Simulation summary

hexagonal MnNi3 (space group P63/mmc, No. 194) by DFT-r2SCAN → G-modulus 80 GPa, Young's modulus E 208 GPa
Ba3HfO5 (space group Aem2) by DFT-r2SCAN → ΔHf -3.26 eV/atom
rhombohedral InTa3N6 (space group R3, No. 146) by DFT-r2SCAN → ρ 10.32 g/cm^3, energy relative to the most stable decomposition products 106 meV per atom, E_coh 6.43 eV/atom
tetragonal CdAu2GeTe4 (space group I-42m, No. 121) by DFT-r2SCAN → average volume per atom 31.6 A^3/atom
Fe2BP (space group P21) by DFT-r2SCAN → ρ 6.71 g/cm^3, energy relative to the most stable decomposition products 322 meV per atom, E_coh 4.76 eV/atom, electronic density of states at the Fermi level N(EF) 0.37 per eV per atom
trigonal TiFe3Ga2 (space group P-3m1, No. 164), double counting: fixed, bands: r2scan, kelvin: 600 by r2SCAN+DMFT at 600 K with a fixed double counting, paramagnetic → paramagnetic DMFT band gap 0.0 eV, largest PM-state long-lived site magnetic moment along one axis calculated with DMFT 0.88 μ_B, maximum root-mean-square z component of the instantaneous local moment in DMFT 1.94 μ_B
orthorhombic NbO(PO4) (space group Pnma) by DFT-r2SCAN → ρ 3.31 g/cm^3, energy relative to the most stable decomposition products -37 meV per atom, E_coh 6.10 eV/atom
monoclinic ZnScO2 (space group Pc, No. 7) by DFT-r2SCAN → average volume per atom 12.5 A^3/atom